DFT results

Y4Ge2Br3Cl (Cm) / rVV10 / volume: 28.6 Å³/atom
Na3HF2 (P-3m1) / hybrid DFT (HSE06) / calculated band gap: 4.73 eV
K2SiN2 (I4/mmm) / DFT (PBEsol) / highest zone-centre vibration of the computed cell: 1225 cm⁻¹
Hf3S2SeTe3 (R3), -2% biaxial strain in the (0001) plane / HSE06+D3(BJ) / density of states within about 0.2 eV of the Fermi level: 0.127 states/eV per atom / energy relative to the unstrained cell: 7.852 meV/atom / mean in-plane stress, positive in tension: -2.471 GPa
AlSeI (C2/m) / HSE06+D3 / volume: 34.1 Å³/atom
Ga2AlP2Sb (P3m1), at 1.5 GPa / PET-MAD-S 1.6 (machine-learned potential) / mean lattice thermal conductivity at 300 K: 22.49 W/(m K) / lattice thermal conductivity across the c axis at 300 K: 26.45 W/(m K) / lattice thermal conductivity along the c axis at 300 K: 14.57 W/(m K) / mean lattice thermal conductivity at 300 K with a single isotope of each element: 22.94 W/(m K)
PdPt3Zn4 (P4/mmm), on the lattice of PdAu3Zn4 / N12 / density of states within about 0.2 eV of the Fermi level: 0.462 states/eV per atom
SrBaPCl (P3m1) / DFT (PBEsol) / volume: 35.1 Å³/atom
WRu (P42/mmc) / DFT-LDA / density of states within about 0.2 eV of the Fermi level: 1.245 states/eV per atom
ordered ZnS0.75Se0.25 (Pmn21) / DFT (PBEsol) / formation energy: -0.78 eV/atom
RbMgAgTe2 (I-4m2) / DFT (r2SCAN) / mean electron effective mass: 0.19 m_e
TiSn2S3Se3 (P3m1) / optB88-vdW (remark: without LO-TO splitting) / highest zone-center phonon frequency: 319 cm-1
BiSbAlS4Br (Cm) / r2SCAN+D3(BJ) / lattice constant a: 12.05 Å / lattice constant b: 3.727 Å / lattice constant c: 9.401 Å / density: 5.011 g/cm³ / mean distance to the nearest neighbour: 2.543 Å / β of the conventional cell: 117.3 °
AlB2-type titanium diboride / DFT (r2SCAN) / resistivity from phonons at 300 K (in the basal plane): 6.297 μΩ cm / resistivity from phonons at 300 K (along c): 7.951 μΩ cm / electron-phonon coupling constant λ: 0.119 / electrons' mean free path at 300 K: 37.02 nm; vs experiment: resistivity = 9 μΩ cm (298 K, probably sintered sample), resistivity = 6.5 μΩ cm (single crystal, along c, 293 K)
NaCaYF6 (P3) / DFT (r2SCAN) (remark: doubtful) / hole mass (harmonic mean over directions): 4.409 m_e
AlB3P2As2 (Cmm2) / hybrid DFT (HSE06) / volume: 14.8 Å³/atom
La2Rh4ZnIn5 (Cmmm) / PET-OMat-S (machine-learned potential) / shear modulus (Hill average): 30.00 GPa / Young's modulus (Hill average): 81.15 GPa / highest zone-centre vibration of the computed cell: 239.3 cm⁻¹ / Poisson's ratio (Hill average): 0.353 / longitudinal speed of sound in a polycrystal: 3.917 km/s / transverse speed of sound in a polycrystal: 1.869 km/s
SnPbSi2O8 (Cmmm) / DFT (PBEsol) / formation energy: -1.91 eV/atom
Pd2PtAu (P4/mmm) / PET-OMat-S (machine-learned potential) / elastic constant C44: 56.39 GPa / Poisson's ratio (Hill average): 0.395 / longitudinal speed of sound in a polycrystal: 3.778 km/s / transverse speed of sound in a polycrystal: 1.571 km/s / elastic Debye temperature: 210.1 K
CaSn2N2 (R-3m) / r2SCAN+D3(BJ) / mean electron effective mass: 1.14 m_e
B19 TiAu, +0.5% biaxial strain in the (001) plane / DFT (PBEsol) (remark: without LO-TO splitting) / highest zone-center phonon frequency: 228 cm-1
Zr2Pd3Ag (P4mm) / DFT-LDA / density of states within about 0.4 eV of the Fermi level: 0.454 states/eV per atom
spinel cadmium gallate / DFT (r2SCAN) / lowest optical phonon at the zone centre (negative if imaginary): 132.9 cm⁻¹
CsHgBrI2 (P21/m) / DFT (r2SCAN) / mean distance from I to its nearest neighbour: 2.750 Å